First-principles data

1. MgZnScAlS5 in P3m1, trigonal, (01-11) surface plane: DFT (r2SCAN) surface energy 0.47 J/m2
2. Zr2VMo5N3 in P4/mmm, tetragonal, (001) surface plane: DFT (r2SCAN) surface energy 1.76 J/m2
3. Y2Rh2IrAuHg2 in Pmmm, (011) surface: r2SCAN+rVV10 surface energy 1.70 J/m2
4. Hf2Ta2HgSi in F222, orthorhombic, (011) surface plane: DFT (r2SCAN) surface energy 2.05 J/m2
5. Mn2GaC in P6_3/mmc, hexagonal, (10-11) surface plane: DFT (r2SCAN) surface energy 1.48 J/m2
6. PtAlSi in F-43m, cubic, (111) surface plane: DFT (r2SCAN) surface energy 1.28 J/m2
7. CaNbV2N5 in Cmcm, orthorhombic, (110) surface plane: DFT (r2SCAN) surface energy 1.12 J/m2
8. Mn3Cu2 in I4/mmm, tetragonal, (101) surface plane: DFT (r2SCAN) surface energy 1.96 J/m2
9. V2Fe2C3 in C2/m, (10-2) surface: DFT (r2SCAN) surface energy 1.63 J/m2
10. Sr2Th4H13 in Pmm2, orthorhombic, (013) surface plane: DFT (r2SCAN) surface energy 0.83 J/m2
11. ZnReCl6 in P-31c, (0001) surface: r2SCAN+rVV10 surface energy 0.11 J/m2
12. MgGaCl3 in R-3c, (01-15) surface: DFT (r2SCAN) surface energy 0.20 J/m2
13. Cu3Au-type VPt3, (111) surface plane: DFT (LDA) surface energy 2.14 J/m2
14. C69N4 in R3, rhombohedral, (10-11) surface plane, alternative slab cut: r2SCAN+rVV10 (remark: may be polar) surface energy 2.90 J/m2
15. RbBe(BF4)F2 in Pm, (100) surface: DFT (r2SCAN) surface energy 0.22 J/m2
16. Li15Mn4O(PO4)3P4 in P-42m, tetragonal, (102) surface plane: DFT (r2SCAN) (remark: perhaps lowered by a distortion) surface energy 0.97 J/m2
17. Ca2La7Ni3N9 in C2/m, (010) surface: DFT (r2SCAN) surface energy 0.69 J/m2
18. VMn2Co3B3 in Pmma, orthorhombic, (201) surface plane: DFT (r2SCAN) surface energy 3.03 J/m2
19. Rb4Ba6Ni5Ir5O30 in P-3m1, trigonal, (0001) surface plane: DFT (r2SCAN) (remark: may be polar) surface energy 0.83 J/m2
20. TmFePd6 in P4/mmm, tetragonal, (112) surface plane: DFT (r2SCAN) surface energy 1.57 J/m2
21. W3MnCo4B4 in Pm, monoclinic, (100) surface plane: DFT (r2SCAN) surface energy 3.35 J/m2
22. arsenic triselenide in C2/m, monoclinic, (100) surface plane: r2SCAN+rVV10 surface energy 0.20 J/m2
23. FeRu in R-3m, rhombohedral, (01-12) surface plane: DFT (r2SCAN) surface energy 2.30 J/m2
24. SrMg2O3 in Immm, orthorhombic, (103) surface plane: r2SCAN+rVV10 surface energy 1.44 J/m2